First-principles data

Within DFT (PBEsol), Cl lattice diffusion in face-centred cubic Ir (remark: the same calculation in r2SCAN missed its lab check) is found to have an energy of substitutional Cl relative to the lowest-energy Cl configuration there of 0.00 eV and an energy difference between the substitutional Cl–vacancy pair on Ir sites and the most stable state of Cl there of 0.20 eV.
Cl diffusion along the Σ3(112)[1-10] symmetric tilt GB in fcc Cu was studied in r2SCAN meta-GGA (remark: this method missed its lab check), where its energy of substitutional Cl relative to the lowest-energy Cl configuration there equals 0.00 eV, its energy difference between the substitutional Cl–vacancy pair on Cu sites and the most stable state of Cl there equals 0.23 eV and its ΔE of the Cl interstitial or interstitialcy vs. the most stable Cl configuration there equals 0.67 eV.
Cl diffusion along the bcc-Mo Σ13 (431)[-111] symmetrical tilt grain boundary was studied in DFT (PBEsol) (remark: the same calculation in r2SCAN missed its lab check), where its energy of substitutional Cl relative to the lowest-energy Cl configuration there equals 0.16 eV, its energy difference between the substitutional Cl–vacancy pair on Mo sites and the most stable state of Cl there equals 0.52 eV and its ΔE of the Cl interstitial or interstitialcy vs. the most stable Cl configuration there equals 0.00 eV.